Crystal & System & Functional & Remark & log10 of the uptake selectivity for Ru(0001) over SiOCH (ratio of rates) at 150 °C & log10 of the uptake selectivity for Ru(0001) over SiOCH (ratio of rates) at 250 °C & log10 of the uptake selectivity for Ru(0001) over SiOCH (ratio of rates) at 350 °C \\
\hline
bare Ru(0001) versus methylated amorphous SiO2 (a model of SiOCH), with 2.8 Si-CH3 and 1.4 OH per nm² & initial uptake of (ethylcyclopentadienyl)(pyrrolyl)ruthenium with no inhibitor, precursor at 10 Pa & transition-state theory on rev-vdW-DF2//r2SCAN+rVV10 (no better than guessing on published processes) & this method missed its lab check on sticking probabilities; first steps on ideal surfaces, not a film's selectivity; one patch of a glass that a learned potential made; the slab may have a lower form; this approach missed its lab check on selectivity; uptake on Ru(0001) may be too high & 12.8 & 10.5 & 9.0 \\